First-principles data

r²SCAN gives CdHgZn2Te3Se (Cm) a hole effective mass (harmonic mean over directions) of 0.161 m0, a highest Γ-point phonon frequency of the simulation cell of 181.9 1/cm and an alloy formation enthalpy from the P-42m parent compounds CdHgZn2Se4 and CdHgZn2Te4 of 12.61 meV/atom.

r²SCAN+rVV10 gives Mg2Zn3Se4Te (R3m) a hole effective mass (harmonic mean over directions) of 0.461 m0.